Simulation summary

According to LAK + Boltzmann transport with a constant relaxation time, orthorhombic YAuAl [Pnma] (geometry optimized at the r²SCAN level, axis convention b < a < c) (remark: the same calculation in r2SCAN missed its lab check on Hall coefficients for a constant mean free path; a component's sign depends on the scattering that is assumed; so anisotropic that a polycrystal's value can lie far from the mean) has an ordinary R_H (B ∥ a, B → 0, 295 K) of 6.87 ×10⁻¹⁰ m³/C, an ordinary Hall effect (OHE) coefficient in a weak b-axis magnetic field at 295 K (negative for electrons) of 1.20 ×10⁻¹⁰ m³/C, a normal Hall coefficient at 295 K in a weak magnetic field parallel to c (negative for n-type conduction) of 3.25 ×10⁻¹⁰ m³/C and an ordinary ⟨R_H⟩ (295 K, B → 0, orientation average) of 3.77 ×10⁻¹⁰ m³/C. At the scalar-relativistic ωB97M-V level, an isolated pair of neutral Ru and Bi atoms (lowest electronic state found, head-on collision, by centre-of-mass energy) (remark: not checked against measurements) shows a classical turning point at 300 eV of 1.009 Å, a classical turning point at 1000 eV of 0.755 Å and a classical turning point at 3000 eV of 0.553 Å.